* monoclinic HfO2 [P21/c], nitrogen in an interstitial position complexed with substitutional niobium on the hafnium site, charge +1, spin 1/2, about C1 symmetry, nucleus: O with 3 Hf at 2.05 to 2.08 Å and 1 O at 2.36 Å, 3.17 Å from the atom with the most spin: hybrid DFT (HSE06) (remark: this charge is never the stable one) smallest-magnitude principal value of the ¹⁷O hyperfine tensor -3.98 MHz, intermediate-magnitude principal value of the ¹⁷O hyperfine tensor -4.28 MHz, largest-magnitude principal value of the ¹⁷O hyperfine tensor -21.8 MHz, core-polarization contribution to the ¹⁷O isotropic hyperfine coupling constant 4.79 MHz
* monoclinic ZrO2 [P21/c], substitutional gallium on the zirconium site, charge +1, spin 1, about C1 symmetry, nucleus: O with 1 Ga at 2.13 Å and 2 Zr at 2.28 to 2.36 Å, with the most spin: hybrid DFT (HSE06) (remark: a lower, rearranged state exists) smallest-magnitude principal value of the ¹⁷O hyperfine tensor 39.9 MHz, intermediate-magnitude principal value of the ¹⁷O hyperfine tensor 41.6 MHz, largest-magnitude principal value of the ¹⁷O hyperfine tensor -153 MHz, core-polarization contribution to the ¹⁷O isotropic hyperfine coupling constant 56.0 MHz
* α-Al2O3, substitutional lanthanum on the aluminum site complexed with substitutional calcium on the aluminum site, charge 0, spin 1/2, about C1 symmetry, nucleus: O with 3 Al at 1.86 to 1.96 Å and 1 Ca at 2.47 Å, with the most spin: hybrid DFT (HSE06) smallest-magnitude principal value of the ¹⁷O hyperfine tensor 16.9 MHz, intermediate-magnitude principal value of the ¹⁷O hyperfine tensor 17.3 MHz, largest-magnitude principal value of the ¹⁷O hyperfine tensor -219 MHz, core-polarization contribution to the ¹⁷O isotropic hyperfine coupling constant 66.3 MHz
* HfSiO4 [I41/amd], Al on Si's site next to La on Hf's site, charge -1, spin 1/2, about C1 symmetry, nucleus: O with 1 Si at 1.64 Å and 2 Hf at 2.13 to 2.27 Å, 2.59 Å from the atom with the most spin: hybrid DFT (HSE06) smallest-magnitude principal value of the ¹⁷O hyperfine tensor -8.62 MHz, intermediate-magnitude principal value of the ¹⁷O hyperfine tensor -8.71 MHz, largest-magnitude principal value of the ¹⁷O hyperfine tensor -20.4 MHz, core-polarization contribution to the ¹⁷O isotropic hyperfine coupling constant 2.85 MHz
* cubic Y2O3, substitutional calcium on the yttrium site complexed with substitutional aluminum on the yttrium site, charge 0, spin 1/2, on the Y site with 6 O at a mean 2.28 Å and the Y site with 6 O at a mean 2.28 Å, about C1 symmetry, nucleus: O with 4 Y at 2.23 to 2.35 Å, 2.81 Å from the atom with the most spin: hybrid DFT (HSE06) (remark: a lower, rearranged state exists) smallest-magnitude principal value of the ¹⁷O hyperfine tensor -2.36 MHz, intermediate-magnitude principal value of the ¹⁷O hyperfine tensor -2.50 MHz, largest-magnitude principal value of the ¹⁷O hyperfine tensor -26.1 MHz, core-polarization contribution to the ¹⁷O isotropic hyperfine coupling constant 6.55 MHz
* beta-Ga2O3, substitutional zinc on the gallium site complexed with substitutional nitrogen on the oxygen site, charge +2, spin 1, on the Ga site with 4 O at a mean 1.84 Å and the O site with 3 Ga at a mean 1.91 Å, about C1 symmetry, nucleus: O with 1 N at 1.27 Å and 1 Ga at 2.05 Å, 1.27 Å from the atom with the most spin: hybrid DFT (HSE06) (remark: the ground state is unsure) smallest-magnitude principal value of the ¹⁷O hyperfine tensor 17.3 MHz, intermediate-magnitude principal value of the ¹⁷O hyperfine tensor -30.6 MHz, largest-magnitude principal value of the ¹⁷O hyperfine tensor -51.4 MHz, core-polarization contribution to the ¹⁷O isotropic hyperfine coupling constant 30.9 MHz
* rutile GeO2 [P42/mnm], substitutional gallium on the germanium site complexed with substitutional gallium on the germanium site, charge 0, spin 1, about Cs symmetry, nucleus: O with 2 Ge at 1.96 to 2.02 Å and 1 Ga at 2.08 Å, 3.0 Å from the atom with the most spin: hybrid DFT (HSE06) smallest-magnitude principal value of the ¹⁷O hyperfine tensor 35.5 MHz, intermediate-magnitude principal value of the ¹⁷O hyperfine tensor 36.3 MHz, largest-magnitude principal value of the ¹⁷O hyperfine tensor -154 MHz, core-polarization contribution to the ¹⁷O isotropic hyperfine coupling constant 54.2 MHz
* HfZrO4 [Pc], C on O's site next to Sc on Hf's site, polar orthorhombic phase, Hf and Zr in alternate (001) planes, charge 0, spin 1/2, on the O site with 2 Hf and 1 Zr at a mean 2.11 Å, about C1 symmetry, nucleus: O with 2 Hf at 2.13 to 2.18 Å and 2 Zr at 2.16 to 2.28 Å, 4.39 Å from the atom with the most spin: hybrid DFT (HSE06) (remark: this charge is never the stable one) smallest-magnitude principal value of the ¹⁷O hyperfine tensor -6.09 MHz, intermediate-magnitude principal value of the ¹⁷O hyperfine tensor -6.13 MHz, largest-magnitude principal value of the ¹⁷O hyperfine tensor -15.4 MHz, core-polarization contribution to the ¹⁷O isotropic hyperfine coupling constant 2.44 MHz
* anatase TiO2, substitutional cobalt on the titanium site, charge -2, spin 3/2, about C2 symmetry, nucleus: O with 2 Ti at 1.83 to 1.91 Å and 1 Co at 2.03 Å, 2.03 Å from the atom with the most spin, mean of 2 alike: hybrid DFT (HSE06) smallest-magnitude principal value of the ¹⁷O hyperfine tensor -13.5 MHz, intermediate-magnitude principal value of the ¹⁷O hyperfine tensor -13.7 MHz, largest-magnitude principal value of the ¹⁷O hyperfine tensor -19.0 MHz, core-polarization contribution to the ¹⁷O isotropic hyperfine coupling constant 0.86 MHz